Calculated properties

Within r²SCAN, MnBaN₃ [Cmcm] is found to have a nearest neighbours (N–N) of 1.26 Å, a nearest neighbours (Mn–N) of 1.78 Å and a nearest neighbours (Ba–N) of 2.87 Å.
Mn [I-43m] was studied in r²SCAN, where its nearest neighbours (Mn–Mn) equals 2.45 Å.
Within r²SCAN, AlAgSi₃O₈ [P1̄] is found to have a nearest neighbours (Si–O) of 1.60 Å, a nearest neighbours (Al–O) of 1.74 Å and a nearest neighbours (Ag–O) of 2.37 Å.
Within r²SCAN+U, Ce2SeF4 [R-3m] is found to have a nearest neighbours (Ce–F) of 2.39 Å and a nearest neighbours (Ce–Se) of 3.18 Å.